Computed values

- wide sample 3 of an amorphous Ti0.50(Si,Ge)0.50 contact to Si0.5Ge0.5 with S inserted in a void within the film (site 1, next to 1 Ti, 3 Ge and 3 Si): r²SCAN (VASP, relaxed, k points: 3) segregation energy from the bulk -2.15 eV, shift of the electron barrier -0.066 eV, volume added by the dopant 9.90 Å³
- a (10-11) grain boundary in Ru with O in hole 1 and O in hole 2: r²SCAN (our DFT code, on a learned potential's structure, cutoff ev: 700, mesh ang: 32) segregation energy per defect -1.87 eV, boundary energy -3.93 J/m²
- Se for Ge in plane 4 (site 3, with 1 Ge and 3 Si as neighbours) at a contact of amorphous Ti0.33(Si,Ge)0.67 on Si0.5Ge0.5, sample 4: HSE06 (VASP, unrelaxed, k points: 4) segregation energy from the bulk -0.6 eV, shift of the electron barrier -0.424 eV
- ruthenium (11-22) grain boundary containing interstitial sulfur (site 1) and interstitial oxygen (site 3): r²SCAN (our DFT code, on a learned potential's structure) specific resistance 0.827 fΩ m²
- arsenic hop along Ge–NH–Si⁴⁺, with Ge substituted for Si³⁺ and NH for O, in model A of the -2.5%-strained Si(111)/SiO2 interface (across site 33, Si–O–Si bond angle of 149°): HSE06 (CP2K, on relaxed structures, auxiliary basis: admm-tz2p) energy change in the hop 1.14 eV
- insertion reaction of SiH2 with the H3Si–SiH2CH3 σ bond: MP2 (Psi4, basis: jun-cc-pV(Q+d)Z) reaction energy -242.75 kJ/mol
- P substituting for Si in plane 5 (site 1, 4 Si neighbors) at the a-Hf0.50Si0.50/Si interface, sample 2: HSE06 + SOC segregation energy from the bulk -0.44 eV, shift of the electron barrier -0.589 eV
- oxygen adsorbed on Os(0001) after dosing 7 L O2 at 400 K: kinetic Monte Carlo on BEEF-vdW (VASP) oxygen coverage 0.55 ML
- P-doped a-Ti0.50(Si,Ge)0.50/Si0.5Ge0.5 contact (sample 22, dopant on Ge site 3 in plane 5, with 2 Ge and 2 Si neighbors): r2SCAN volume added by the dopant -1.38 Å³, energy left once the dopant is taken out 0.00044 eV, volume change left once the dopant is taken out, in size 0.21 Å³
- oxygen adsorbed on Cu(111) strained by +2.7%: the mean of r²SCAN and BEEF-vdW O adsorption energy at 1/4 ML -1.67 eV, O adsorption energy from 1/4 to 1/2 ML -0.46 eV, O adsorption energy from 1/2 to 1 ML 0.95 eV, change in work function at 1/4 ML 1.01 eV, upright O vibration at 1/4 ML 431 cm⁻¹, energy of swapping the top two layers under oxygen 0.00 eV/atom
- sample 7 of silicon contacted by amorphous Ti0.50Si0.50 with the Si atom at site 2 of plane 2 (adjacent to 1 Ti and 4 Si) replaced by P: r2SCAN volume added by the dopant 3.47 Å³, energy left once the dopant is taken out 0.014 eV, volume change left once the dopant is taken out, in size 2.1 Å³
- Al_Ge at the a-Ti0.50(Si,Ge)0.50/Si0.5Ge0.5 interface (layer 1, site 4, neighbors: 3 Ti + 2 Ge + 1 Si, sample 9): HSE06 (VASP, unrelaxed) segregation energy from the bulk -0.65 eV, shift of the electron barrier 0.253 eV